Crystal & Theory & Remark & Result \\
\hline
SrF$_2$(110) grown on RbLaO$_2$(10$\bar{1}$4) & r2SCAN+rVV10 & - & work of separation 0.847 J/m²; shortest distance across 2.54 Å; interface dipole 0.427 eV \\
Li$_2$S(111) grown on Si(111), coincidence cell 2 & r2SCAN+rVV10 & - & shortest distance across 2.23 Å \\
β-Ga2O3/β-Al0.5In0.25Ga1.25O3 on β-Ga2O3(001) & a dielectric-dependent hybrid+SOC & - & electron barrier from the first layer into the second 0.185 eV; calculated first layer's gap 5.04 eV; calculated second layer's gap 5.16 eV \\
cubic CuI(111)B grown on B(10$\bar{1}$1), coincidence cell 2 & r2SCAN+rVV10 & - & shortest distance across 2.05 Å; interface dipole -0.233 eV \\
KCl(100)/CaCd$_2$Sb$_2$(10$\bar{1}$1) & r2SCAN+rVV10 with HSE06 band edges & - & valence offset (film less substrate) -4.73 eV; conduction offset (film less substrate) 1.29 eV \\
ZnSe/MgSe interface, (001) orientation, at the in-plane lattice constant of Zn$_{0.7}$Cd$_{0.3}$Se & HSE06+SOC & - & electron barrier from the first layer into the second 0.466 eV; hole barrier from the first layer into the second 0.927 eV; calculated first layer's gap 2.15 eV; calculated second layer's gap 3.54 eV \\
SrF$_2$(111)/trigonal La$_2$O$_3$(0001) & r2SCAN+rVV10 with HSE06 band edges & - & valence offset (film less substrate) -3.06 eV; conduction offset (film less substrate) 0.741 eV \\
Fm-3m Al(100) on Fm-3m MgO(100), fit 2 & r2SCAN+rVV10 & - & shortest distance across 1.90 Å; interface dipole 1.86 eV \\
Cmcm NbB(010) on F-43m BN(110), fit 2 & r2SCAN+rVV10 with HSE06 band edges & this method failed a lab check: a barrier's change between two metals on one substrate & electron barrier 2.96 eV; hole barrier 2.83 eV \\
SnS$_2$(0001) grown on PbTi$_3$O$_7$(001) & r2SCAN+rVV10 & - & work of separation 0.475 J/m²; shortest distance across 2.72 Å; interface dipole -0.661 eV \\
RbCl(100)/InBr(010), coincidence cell 2 & r2SCAN+rVV10 with HSE06 band edges & - & valence offset (film less substrate) -2.69 eV; conduction offset (film less substrate) 2.30 eV \\
La$_2$O$_2$Te(103)/InP(110) & r2SCAN+rVV10 with HSE06 band edges & - & valence offset (film less substrate) 0.320 eV; conduction offset (film less substrate) 1.56 eV \\
monolayer α-In2Se3 (tetrahedral In down) on 1T-TaSe2 & r2SCAN+rVV10 & - & unrelaxed work of separation 0.246 J/m²; spacing 3.41 Å; work function of the contact 4.83 eV; change of vacuum level on adding the sheet 1.29 eV \\
MgCl$_2$(0001) grown on ThS$_2$(100), coincidence cell 2 & r2SCAN+rVV10 & - & work of separation 0.164 J/m²; shortest distance across 3.32 Å; interface dipole -0.0589 eV \\
LiBr(100)/Si(100) & r2SCAN+rVV10 with HSE06 band edges & - & valence offset (film less substrate) -1.70 eV; conduction offset (film less substrate) 3.32 eV \\
Ag(100) grown on α-W(100), coincidence cell 2 & r2SCAN+rVV10 & - & work of separation 2.74 J/m²; shortest distance across 2.70 Å; contact potential -0.142 eV \\
NiSi$_2$(110) grown on InPS$_4$(100) & r2SCAN+rVV10 & this method failed a lab check: work of separation & work of separation 0.642 J/m² \\
S in Ag at 750 K & DFT-r2SCAN & - & free energy of segregation to grain boundaries -0.474 eV; segregation energy at the deepest site -0.754 eV; volume added per dissolved atom 1.37 Å³ \\
Cu(111) grown on cubic ZnS(110), coincidence cell 3 & r2SCAN+rVV10 & - & shortest distance across 2.26 Å; interface dipole 0.189 eV \\
ErSb(100) grown on In$_4$Se$_3$(010) & r2SCAN+rVV10 & - & shortest distance across 2.92 Å; interface dipole -0.265 eV \\
CaF$_2$(111) grown on NaErS$_2$(0001) & r2SCAN+rVV10 & - & work of separation 0.506 J/m²; shortest distance across 2.43 Å; interface dipole 1.04 eV \\
ZnF$_2$(100) covered by ScNi$_2$(100) & r2SCAN+rVV10 with HSE06 band edges & this method failed a lab check: a barrier's change between two metals on one substrate & electron barrier 0.540 eV; hole barrier 5.61 eV \\
MnSb(10$\bar{1}$0) grown on cubic CuI(110) & r2SCAN+rVV10 & - & shortest distance across 2.51 Å; interface dipole 0.142 eV \\
Si$_{0.9375}$Sn$_{0.0625}$/Si interface, (001) orientation, at the in-plane lattice constant of Si & HSE06+SOC & - & electron barrier from the first layer into the second 0.0195 eV; hole barrier from the first layer into the second 0.257 eV; calculated first layer's gap 0.846 eV; calculated second layer's gap 1.12 eV \\
Si0.1875Ge0.8125/Si0.1875Ge0.71875Sn0.09375 on Si0.5Ge0.5(001) & HSE06+SOC & - & electron barrier from the first layer into the second -0.0659 eV; hole barrier from the first layer into the second -0.217 eV; calculated first layer's gap 0.812 eV; calculated second layer's gap 0.529 eV \\
MoSi$_2$/BeTe(110) & r2SCAN with HSE06 band edges & this method failed a lab check: a barrier's change between two contacts on one III–V crystal; this method failed a lab check: a barrier's change between two nitrides or other such compounds on Si or Ge & electron barrier 1.79 eV; hole barrier 0.620 eV \\
F-43m ZnSe(110) on P-4m2 InGaP2(100) [zincblende (110)] & r2SCAN+rVV10 with HSE06 band edges & - & valence offset (film less substrate) -0.564 eV; conduction offset (film less substrate) -0.00331 eV \\
Y$_5$Si$_3$(10$\bar{1}$0) grown on BaSnO$_3$(100) & r2SCAN+rVV10 & - & shortest distance across 2.09 Å; interface dipole -0.489 eV \\
Ccce AuSn4(010) on P-4m2 CdZnTe2(100) [zincblende (110)] & r2SCAN+rVV10 & - & shortest distance across 2.86 Å; interface dipole -0.331 eV \\
Ni$_3$N(10$\bar{1}$1) grown on InN(10$\bar{1}$0) & r2SCAN+rVV10 & this method failed a lab check: work of separation & work of separation 2.90 J/m² \\
PbTiO3/K0.5Na0.5SbO3 on KTaO3(001) & a dielectric-dependent hybrid+SOC & this method failed a lab check: barrier for electrons & electron barrier from the first layer into the second -2.04 eV \\
Pt(111) grown on HfSi$_2$(001), coincidence cell 4 & r2SCAN+rVV10 & - & work of separation 4.58 J/m²; shortest distance across 2.31 Å; contact potential 1.39 eV \\